DFT results

Compound  Space group  System  Method  Result
BaCdTiSe4  P4/nbm  -  GGA-PBEsol  C13 15.26 GPa; C33 59.30 GPa; C44 9.83 GPa; Hill-averaged Poisson ratio 0.299; longitudinal sound speed in the polycrystalline material 3.057 km s⁻¹; transverse sound velocity v_t of the polycrystalline aggregate 1.637 km s⁻¹
Sr2TeF2  I4/mmm  -  GGA-PBEsol  E_form -3.06 eV per atom
Pt3Cd2Cu  P-3m1  with the lattice vectors of Pt3Ag2Cu  HSE  density of electronic states g(E) within roughly 0.2 eV on either side of the Fermi level 0.407 states/eV per atom
Sr2CdO3  Imm2  +0.8% isotropic strain within the (001) plane  HSE  computed band gap 2.78 eV
Ga2SbSe  P4/mmm  -  MACE-MPA-0 (machine-learned potential)  B_0 44 GPa
Sr2ZnO2Br2  C2/m  -  AM05  computed E_g^dir 3.744 eV
Sr2AlAsO6  Fm-3m  ε_[111] = +1%, uniaxial  HSE  computed E_g^dir 3.197 eV
BaIrSiO6  P312  ε_[11-20] = -2%, uniaxial  r²SCAN  cell volume per atom 13.8 Å^3/atom
Zr2RuIn  P4/mmm  pressure: 16 GPa  r²SCAN  lattice parameter a 3.085 Å; unit cell dimension c 7.549 Å; calculated density 9.205 g/cm^3; mean NN distance 2.810 Å; minimum first-shell distance around Ru 2.730 Å; longest Ru–X distance (X = first-shell neighbor) 2.730 Å
CdSn3S4  P4/mmm  -  r²SCAN  cell volume per atom 23.6 Å^3/atom
Pt2SiGe  Pmc21  -  GGA-PBEsol  density of electronic states g(E) within roughly 0.4 eV on either side of the Fermi level 0.251 states/eV per atom; Voigt–Reuss–Hill shear modulus 64.09 GPa; aggregate Young's modulus Y (VRH) 171.6 GPa; maximum zone-centre vibrational frequency of the computational cell 382.6 cm-1; PtSi–PtGe mixing energy (Pnma endmembers as reference) 14.23 meV per atom; Hill-averaged Poisson ratio 0.339
Ag2Au  Cmcm  with the lattice vectors of Ag2In  HSE  density of electronic states g(E) within roughly 0.2 eV on either side of the Fermi level 0.243 states/eV per atom